clean Cu(111) surface, C atom (bonded to 3 H and N; one of 8 alike) of intact adsorbed Sn(NMe2)4, coverage 0.67 × 10¹⁴ cm⁻² by RPBE ΔSCF on r²SCAN+rVV10 geometries (remark: not checked against measurements; partly dissociated, with a bond stretched by over 18%; at best metastable, as a reacted form is lower; a charge-transfer final state, so the main line may lie higher) => core-level C 1s binding-energy shift (relative to C bonded to 3 H and N in gaseous Sn(NMe2)4, after adding the adsorbate-free surface's work function) -1.06 eV